At the r2SCAN+rVV10 level, rocksalt-structured Al0.67Sc0.33N with substitutional Ga at a cation fraction of 50% (stress-free, one quasi-random Ga24Sc16Al8N48 cell) shows an a-axis lattice constant of 4.290 Å.
At the r²SCAN level, beryllium-doped cubic rocksalt Al0.75Sc0.25N (18.8% of cation sites) with a compensating nitrogen deficiency of 6.25% of the N sites (stress-free, one quasi-random Al27Sc12Be9N45 cell) (remark: not checked against measurements) shows an a-axis lattice constant of 4.181 Å.
According to r2SCAN+rVV10, zincblende GaN with 4.17% of the cations replaced by Mg and 4.17% of the anions by O (stress-free, one quasi-random Ga46Mg2N46O2 cell) (remark: not checked against measurements) has an a-axis lattice constant of 4.496 Å.
At the r²SCAN level, cubic AuAl2 (purple plague) (Fm-3m) (fluorite-type structure) shows a cell parameter a of 6.006 Å. Experiment gives AuAl2 (Fm-3m) a = 6.01 Å (fluorite type).
At the r²SCAN level, layered hexagonal (held flat) Al0.67Sc0.33N with compensating vacancies on 2.08% of the cation sites and compensating vacancies on 2.08% of the N sites (stress-free, one quasi-random Al31Sc16N47 cell) shows an a-axis lattice constant of 3.437 Å and a c lattice parameter of 4.300 Å.
At the LDA level, rocksalt-structured AlN with substitutional Sc at a cation fraction of 29.2% (stress-free, one quasi-random Al34Sc14N48 cell) shows an a-axis lattice constant of 4.156 Å.
According to LDA, wurtzite AlN with Li on 8.33% of the cation sites and V on 8.33% of the cation sites (stress-free, one quasi-random Al40Li4V4N48 cell) (remark: not checked against measurements; only r2SCAN+rVV10 found the lowest electronic state) has an a-axis lattice constant of 3.119 Å and a c lattice parameter of 4.894 Å.
At the r²SCAN level, wurtzite GaN with Si on 12.5% of the cation sites and compensating vacancies on 4.17% of the cation sites (stress-free, one quasi-random Ga40Si6N48 cell) (remark: not checked against measurements) shows an a-axis lattice constant of 3.155 Å and a c lattice parameter of 5.131 Å.
According to r2SCAN+rVV10, Lu-substituted GaN in the layered hexagonal phase, kept flat, with Lu at 16.7% cation-site occupancy (clamped to the wurtzite phase's (0001) plane at -1% biaxial strain, one quasi-random Ga40Lu8N48 cell) (remark: not checked against measurements) has an a-axis lattice constant of 3.233 Å and a c lattice parameter of 5.199 Å.
At the r2SCAN+rVV10 level, ZrO2 (polar orthorhombic, No. 29) doped with Gd on 6.25% of cation sites and F on 3.12% of anion sites (stress-free, one quasi-random Zr30Gd2O62F2 cell) (remark: not checked against measurements) shows an a-axis lattice constant of 5.293 Å, a cell parameter b of 5.088 Å and a c lattice parameter of 5.113 Å.
At the LDA level, polar orthorhombic (Pca21) HfO2 with Sc on 12.5% of the cation sites and compensating vacancies on 3.12% of the O sites ((111) film at -2% biaxial strain, one quasi-random Hf28Sc4O62 cell) (remark: not checked against measurements) shows an a-axis lattice constant of 5.107 Å, a cell parameter b of 4.959 Å and a c lattice parameter of 4.994 Å.
According to LDA, a rutile TiO2/HfO2 (110) superlattice (1 and 3 cation planes in turn, stress-free, space group Pm, the ideal rutile cell's axes a ≤ b) (remark: not checked against measurements) has an a-axis lattice constant of 4.749 Å, a unit-cell edge length b of 4.749 Å, a unit cell parameter c of 3.146 Å, a V_f.u. of 35.46 Å³ and a greatest deviation of any interaxial angle from 90° of 0.7 °.
According to LDA, La-doped wurtzite GaN with La on 16.7% of cation sites (stress-free, one quasi-random Ga40La8N48 cell) (remark: not checked against measurements) has an a-axis lattice constant of 3.285 Å and a c lattice parameter of 5.282 Å.
According to LDA, HfO2:Y (Pca2₁, 6.25% cation-site substitution, 1.56% of O sites vacant for charge balance) ((111) film at 0% biaxial strain, one quasi-random Hf30Y2O63 cell) (remark: not checked against measurements) has an a-axis lattice constant of 5.189 Å, a cell parameter b of 4.994 Å and a c lattice parameter of 5.033 Å.
According to r2SCAN+rVV10, ZrO2:Ga (Pca2₁, 6.25% cation-site substitution, 1.56% of O sites vacant for charge balance) ((111) film at +2% biaxial strain, one quasi-random Zr30Ga2O63 cell) (remark: not checked against measurements) has an a-axis lattice constant of 5.309 Å, a cell parameter b of 5.083 Å and a c lattice parameter of 5.100 Å.
At the r²SCAN level, rocksalt-structured Al0.75Sc0.25N with substitutional Lu at a cation fraction of 4.17% (stress-free, one quasi-random Al34Sc12Lu2N48 cell) (remark: not checked against measurements) shows an a-axis lattice constant of 4.212 Å.
According to PBEsol, perovskite CaTiO3 with 3 Zr for Ti in 8 formula units (one quasi-random cell, stress-free, space group P1, pseudocubic axes a ≤ b ≤ c) (remark: not checked against measurements) has an a-axis lattice constant of 3.874 Å, a unit-cell edge length b of 3.884 Å, a unit cell parameter c of 3.886 Å, a V_f.u. of 58.46 Å³, a ⟨B–X–B⟩ angle (B = octahedral cation, X = bridging anion) of 149.7 ° and a greatest deviation of any interaxial angle from 90° of 1.6 °.
According to r²SCAN, Al0.67Sc0.33N, layered hexagonal, buckling suppressed by constraint, Ti dopant on 18.8% and compensating V_cation on 6.25% of cation sites (stress-free, one quasi-random Al20Sc16Ti9N48 cell) (remark: not checked against measurements) has an a-axis lattice constant of 3.476 Å and a c lattice parameter of 4.320 Å.
According to HSE06, Ca-Hf co-doped wurtzite AlN with 8.33% Ca and 8.33% Hf on the cation sites (stress-free, one quasi-random Al40Ca4Hf4N48 cell) (remark: not checked against measurements) has an a-axis lattice constant of 3.206 Å and a c lattice parameter of 5.040 Å.
At the r2SCAN+rVV10 level, Ga-substituted Al0.75Sc0.25N in the layered hexagonal phase, kept flat, with Ga at 16.7% cation-site occupancy (clamped to the wurtzite phase's (0001) plane at -1% biaxial strain, one quasi-random Al28Sc12Ga8N48 cell) (remark: not checked against measurements) shows an a-axis lattice constant of 3.195 Å and a c lattice parameter of 4.621 Å.
According to HSE06, polar orthorhombic (Pca21) ZrO2 with Sc on 12.5% of the cation sites and compensating vacancies on 3.12% of the O sites (stress-free, one quasi-random Zr28Sc4O62 cell) (remark: not checked against measurements; the polar phase is strongly distorted) has an a-axis lattice constant of 5.234 Å, a cell parameter b of 5.060 Å and a c lattice parameter of 5.099 Å.
According to r2SCAN+rVV10, BaZrO3 crystallized in a perovskite lattice ((110) film at 0% biaxial strain, space group C2/c, pseudocubic axes a ≤ b) (remark: not checked against measurements; its symmetry isn't settled) has an a-axis lattice constant of 4.192 Å, a unit-cell edge length b of 4.196 Å, a unit cell parameter c of 4.194 Å, a V_f.u. of 73.78 Å³ and a ⟨B–X–B⟩ angle (B = octahedral cation, X = bridging anion) of 176.7 °.
At the r²SCAN level, In- and Ta-codoped o-HfO2 (Pca2₁), In at 12.5% and Ta at 12.5% of the cation sublattice (stress-free, one quasi-random Hf24In4Ta4O64 cell) (remark: not checked against measurements) shows an a-axis lattice constant of 5.256 Å, a cell parameter b of 5.020 Å and a c lattice parameter of 5.063 Å.
According to r2SCAN+rVV10, polar orthorhombic (Pca21) Hf0.5Zr0.5O2 with Al on 6.25% of the cation sites, Sc on 6.25% of the cation sites and compensating vacancies on 3.12% of the O sites (stress-free, one quasi-random Hf14Zr14Al2Sc2O62 cell) (remark: not checked against measurements; a more distorted form of the stress-free polar phase is lower) has an a-axis lattice constant of 5.212 Å, a cell parameter b of 5.032 Å and a c lattice parameter of 5.041 Å.
At the r2SCAN+rVV10 level, wurtzite Al0.67Sc0.33N with Y on 16.7% of the cation sites ((0001) film at +3% biaxial strain, one quasi-random Al24Sc16Y8N48 cell) (remark: not checked against measurements) shows an a-axis lattice constant of 3.506 Å and a c lattice parameter of 4.767 Å.
According to r2SCAN+rVV10, Lu-doped wurtzite AlN with Lu on 16.7% of cation sites ((0001) film at -1% biaxial strain, one quasi-random Al40Lu8N48 cell) (remark: not checked against measurements) has an a-axis lattice constant of 3.175 Å and a c lattice parameter of 5.088 Å.
At the r²SCAN level, rhombohedral Mo6SbS8 (R-3) shows a hexagonal lattice constant a of 9.252 Å and a c-axis length of the hexagonal unit cell of 11.223 Å.
At the r²SCAN level, Y-doped wurtzite Al0.75Sc0.25N with Y on 16.7% of cation sites ((0001) film at -3% biaxial strain, one quasi-random Al28Sc12Y8N48 cell) (remark: not checked against measurements) shows an a-axis lattice constant of 3.253 Å and a c lattice parameter of 5.263 Å.
At the RPBE level, Os (P63/mmc) shows a cell parameter a of 2.764 Å and a unit-cell parameter c of 4.360 Å. Measurements on it find a = 2.735, c = 4.318 Å (hcp).
At the PBEsol level, layered hexagonal AlN co-doped with 4.17 cat% Mg and 4.17 cat% Ti, held flat (stress-free, one quasi-random Al44Mg2Ti2N48 cell) (remark: not checked against measurements) shows an a-axis lattice constant of 3.319 Å and a c lattice parameter of 4.152 Å.
At the LDA level, perovskite CaTiO3 with 3 Ca replaced by Y and 3 Ti by Al in a supercell of 8 formula units (one quasi-random cell, stress-free, space group P1, pseudocubic axes a ≤ b ≤ c) (remark: not checked against measurements) shows an a-axis lattice constant of 3.716 Å, a unit-cell edge length b of 3.731 Å, a unit cell parameter c of 3.745 Å and a V_f.u. of 51.91 Å³.
At the PBEsol level, TiO2 in its anatase form ((112) film at +1% biaxial strain, space group C2/c, the ideal anatase cell's axes a ≤ b) (remark: not checked against measurements) shows an a-axis lattice constant of 3.775 Å, a unit-cell edge length b of 3.775 Å, a unit cell parameter c of 9.609 Å, a V_f.u. of 34.22 Å³ and a greatest deviation of any interaxial angle from 90° of 1.0 °.